Computed values

[HSEsol] VReTe4 in Cm, at 4 GPa: density of states within about 0.2 eV of the Fermi level = 0.251 states/eV per atom